{"formula": "c-Si", "case": "substitutional sulfur impurity complexed with a substitutional tin impurity, μ_tot(q = +2) = 0 μB, μ_tot(q = +1) = 1 μB", "xc": "DD-r²SCAN", "remark": "such values missed their lab check", "vertical emission energy for radiative electron capture at charge state +2 [eV]": 0.57, "vertical optical transition energy for electron ionization at q = +1 [eV]": 0.65, "vertical photoluminescence energy for hole capture at charge +1 [eV]": 0.50, "vertical hole photoionization energy of the defect in charge state +2 [eV]": 0.58}
{"formula": "m-HfO2", "case": "niobium substitutional on hafnium, μ_tot(q = 0) = 1 μB, μ_tot(q = -1) = 2 μB", "xc": "HISS", "remark": "such values missed their lab check", "vertical emission energy for radiative electron capture at charge state 0 [eV]": 0.53, "vertical optical transition energy for electron ionization at q = -1 [eV]": 2.55}
{"formula": "4H-SiC", "case": "titanium substitutional on silicon complexed with a vacant carbon site, C_h–Si_k site pair, total magnetization 0 μ_B (q = 0) and 1 μ_B (q = -1)", "xc": "DFT (r2SCAN)", "remark": "the spin is unsure; a lower electronic state was found; such energies were too low in their lab check", "vertical emission energy for radiative electron capture at charge state 0 [eV]": 0.62, "vertical optical transition energy for electron ionization at q = -1 [eV]": 1.49, "vertical photoluminescence energy for hole capture at charge -1 [eV]": 1.12, "vertical hole photoionization energy of the defect in charge state 0 [eV]": 1.99}
{"formula": "low quartz (SiO2)", "case": "magnesium substitutional on silicon complexed with hydrogen in an interstitial position, spin-polarized, total moment 0 μB at charge state +1 and 1 μB at charge state 0, not the lowest-energy structure but a metastable one at charge state +1", "xc": "DD-r²SCAN", "remark": "it has rearranged away from the named sites; a lower electronic state was found; such values missed their lab check", "vertical emission energy for radiative electron capture at charge state +1 [eV]": 2.04, "vertical hole photoionization energy of the defect in charge state +1 [eV]": 8.54}